First-principles data

AcAsSe (P21/m) | DFT-HSE06 | calculated E_gap 0.91 eV